a single Cu adatom on Ta(110) with Ge in a quarter of its top layer by r2SCAN+rVV10 (remark: a lower site may have been missed; the clean slab's structure differs between functionals; the added element's arrangement is assumed) → distance to the nearest Ge atom (at its lowest site) 2.40 Å, height above the clean surface's outermost atom (at its lowest site) 1.48 Å, Bader charge (at its lowest site) -0.44 e, magnitude of its Hirshfeld spin moment (at its lowest site) 0.00 μB